Calculated properties

With r²SCAN+rVV10, we obtain for substoichiometric antipolar Pbca HfO2 missing 1.56% of its oxygen atoms, with the vacancies uncompensated (clamped to the polar phase's (001) plane at 0% biaxial strain, in its own lowest orientation, Hf32O63 cell) an average AIM (Bader) charge of Hf of 2.69 e and an average AIM (Bader) charge of O of -1.37 e.

Calculations on a Ta(Al) center in InAl3As4 (P-43m) (an ordered alloy) with DFT (r2SCAN) yield a closest tantalum–arsenic distance, charge state +2 of 2.50 Å, an off-centre displacement of the Ta atom at charge +2 of 0.02 Å, a closest tantalum–arsenic distance, charge state +1 of 2.53 Å, an off-centre displacement of the Ta atom at charge +1 of 0.01 Å, a closest tantalum–arsenic distance, charge state 0 of 2.55 Å and an off-centre displacement of the Ta atom at charge 0 of 0.00 Å.

With a mean-field microkinetic model on r²SCAN+rVV10//rev-vdW-DF2 (worse than guessing on published processes), we obtain for thermal ALD of Cu on Cu(111) from Cu(hfac)2, then CH3CH2I, then H2 (doses: 10 Pa for 2 s then 100 Pa for 10 s then 100 Pa for 10 s, with 5 s purges, hfac: hexafluoroacetylacetonate) (remark: this model missed its lab check; the precursor already loosens a ligand as it lands; the model has no sink for the precursor's carbon, so any that stays limits growth; self-limited growth) a net Cu GPC at 100 °C of 0.19 atoms/nm², a net Cu GPC at 200 °C of 1.1 atoms/nm² and a net Cu GPC at 400 °C of 0.94 atoms/nm².

With PBEsol ΔSCF on r²SCAN+rVV10 geometries, we obtain for a surface Al atom (bonded to 3 O, and to Cl of the adsorbate; 1.7 Å below the adsorbate-free surface's top heavy atom) beside reacted SiH2Cl2 (split into ClH3OSi (with OH from the slab, with no bond to the surface) and Cl (on Al)) on OH-terminated α-Al2O3(0001) with terminal and bridging OH densities of 5.1 and 5.1 nm⁻², respectively (coverage 0.73 per nm²) (remark: its lab check passed, but had no case like this; other products may be lower) an Al 2p3/2 BE shift from the substrate signal of 0.13 eV.

Calculations on one impact of a neutral 25 eV Ar atom on hydroxylated monoclinic HfO2(-111), with 2.3 terminal OH and 2.3 bridging OH per nm², after 4.6 exchanges per nm² of OH for F (incident along the normal, aimed at a point 0.1 Å from the highest Hf atom, on a line that passes 1.88 Å from F 0.6 Å above the top and 0.10 Å from Hf 0.4 Å below the top, slab at 0 K) with PBEsol on r²SCAN geometries (remark: not checked against measurements; one trajectory, not a mean; too near zero to tell its sign) yield a net impact-induced energy change after slab relaxation, counting departed species at rest and taking the unimpacted slab plus free projectile as zero of 0.01 eV.

Calculations on Ca on Y's site in cubic Y2O3 (Ia-3) (charge 0, spin 1/2, on the Y site with 6 O at a mean 2.28 Å, about C1 symmetry, nucleus: O with 3 Y at 2.30 to 2.53 Å and 1 Ca at 2.52 Å, with the most spin) with hybrid DFT (HSE06) (remark: a lower, rearranged state exists) yield an isotropic ¹⁷O HFCC of -36.1 MHz, a uniaxial hyperfine constant b of the oxygen-17 nucleus (A∥ = a + 2b) of -116 MHz, an e²qQ/h for ¹⁷O of -14.9 MHz, an asymmetry parameter of the electric-field-gradient (EFG) tensor of 0.05, an integrated spin magnetization in the atom's Voronoi volume of 0.796 electrons and a PAW-sphere s spin population of the atom of 0.010 electrons.

Calculations on a Hf(W) center in W (Im-3m) with PBEsol on r²SCAN geometries (remark: not checked against measurements) yield a dissolution energy of Hf, referenced to bulk Hf of -0.24 eV.

With r²SCAN+rVV10//rev-vdW-DF2, we obtain for CH3CH2CH2CH3* → CH3CH2CH2CH2* + H* on Ir(100) (remark: not checked against measurements) an energy of reaction with all species adsorbed separately of -0.53 eV.